DFT results

Crystal, System, Functional, Remark, TS energy (relative to the isolated molecule and bare glass) [eV]
amorphous phase of La₂Hf₂O₇, "reaction La-O + NH3 → La-NH2 + H-O of one molecule with one La-O bond, at one typical 2.55 Å bond of the attacked LaO8 unit, leaving-group O attached to 1 Hf and 3 La, its other bonds at 90°, 102° and 103° to this one", PBE0-D3(BJ) on r²SCAN+rVV10 geometries, "barely checked against measurements; a learned potential made the glass; other bonds change too; probably about 0.2 eV too low, to judge by coupled cluster on molecules; the search is unsure in glasses with a metal; the energy may include a settling of the glass; a higher saddle may lie on the way", 1.66